Calculated properties

We ran r2SCAN+rVV10 on hexafluoroacetylacetone (enol) adsorbed on α-cristobalite SiO2(101) with 4.9 F per nm² (0.61 intact molecules per nm²) and found that its shortest adsorbate-surface H(ads)···O(surf) contact (non-bonded) is 2.49 Å and its largest change in d(C–F) from the free to the adsorbed molecule is 0.023 Å.